## a-(SnO2)0.795(Ga2O3)0.205
r2SCAN+rVV10 results
remark: a learned potential made the glass
harmonic heat capacity (100 K): 0.165 J/(g K)
harmonic heat capacity (150 K): 0.249 J/(g K)
harmonic heat capacity (200 K): 0.315 J/(g K)
harmonic heat capacity (250 K): 0.365 J/(g K)
harmonic heat capacity (300 K): 0.402 J/(g K)
harmonic heat capacity (400 K): 0.450 J/(g K)

## amorphous Zr71Ta19Cu10
r²SCAN results
remark: a learned potential made the glass; some cells are partly ordered
harmonic heat capacity (500 K): 0.233 J/(g K)
harmonic heat capacity (600 K): 0.234 J/(g K)

## amorphous Co75B15Fe10
r²SCAN results
remark: a learned potential made the glass
harmonic heat capacity (100 K): 0.230 J/(g K)
harmonic heat capacity (150 K): 0.321 J/(g K)
harmonic heat capacity (200 K): 0.373 J/(g K)
harmonic heat capacity (250 K): 0.405 J/(g K)
harmonic heat capacity (300 K): 0.425 J/(g K)
harmonic heat capacity (400 K): 0.449 J/(g K)

## a-(SiO2)0.579(MgO)0.328(Al2O3)0.093
r2SCAN+rVV10 results
remark: a learned potential made the glass
harmonic heat capacity (500 K): 1.01 J/(g K)
harmonic heat capacity (600 K): 1.07 J/(g K)

## amorphous In20Ga8S66Se6
r2SCAN+rVV10 results
remark: a learned potential made the glass
harmonic heat capacity (500 K): 0.441 J/(g K)
harmonic heat capacity (600 K): 0.446 J/(g K)

## amorphous B62N29C9 at 3.236 g/cm³
r2SCAN+rVV10 results
remark: a learned potential made the glass; the glass is under strong stress
harmonic heat capacity (100 K): 0.0744 J/(g K)
harmonic heat capacity (150 K): 0.217 J/(g K)
harmonic heat capacity (200 K): 0.404 J/(g K)
harmonic heat capacity (250 K): 0.605 J/(g K)
harmonic heat capacity (300 K): 0.798 J/(g K)
harmonic heat capacity (400 K): 1.13 J/(g K)

## amorphous Ta54Ti36Bi10 oxide
r2SCAN+rVV10 results
remark: a learned potential made the glass
harmonic heat capacity (100 K): 0.145 J/(g K)
harmonic heat capacity (150 K): 0.217 J/(g K)
harmonic heat capacity (200 K): 0.273 J/(g K)
harmonic heat capacity (250 K): 0.315 J/(g K)
harmonic heat capacity (300 K): 0.347 J/(g K)
harmonic heat capacity (400 K): 0.388 J/(g K)

## a-Si0.59Ba0.28Mg0.13O0.746N0.563
r2SCAN+rVV10 results
remark: a learned potential made the glass
harmonic heat capacity (100 K): 0.198 J/(g K)
harmonic heat capacity (150 K): 0.292 J/(g K)
harmonic heat capacity (200 K): 0.369 J/(g K)
harmonic heat capacity (250 K): 0.433 J/(g K)
harmonic heat capacity (300 K): 0.485 J/(g K)
harmonic heat capacity (400 K): 0.561 J/(g K)

## a-Sb41Te59
r2SCAN+rVV10 results
remark: a learned potential made the glass
harmonic heat capacity (500 K): 0.198 J/(g K)
harmonic heat capacity (600 K): 0.198 J/(g K)

## amorphous C83H17 at 1.867 g/cm³
r2SCAN+rVV10 results
remark: a learned potential made the glass
harmonic heat capacity (500 K): 1.40 J/(g K)
harmonic heat capacity (600 K): 1.60 J/(g K)

## a-(SiO2)0.85(CaO)0.15
r2SCAN+rVV10 results
remark: a learned potential made the glass
harmonic heat capacity (100 K): 0.274 J/(g K)
harmonic heat capacity (150 K): 0.423 J/(g K)
harmonic heat capacity (200 K): 0.546 J/(g K)
harmonic heat capacity (250 K): 0.648 J/(g K)
harmonic heat capacity (300 K): 0.733 J/(g K)
harmonic heat capacity (400 K): 0.861 J/(g K)

## W71Ni29 metallic glass
r²SCAN results
remark: a learned potential made the glass; some cells are partly ordered
harmonic heat capacity (500 K): 0.166 J/(g K)
harmonic heat capacity (600 K): 0.167 J/(g K)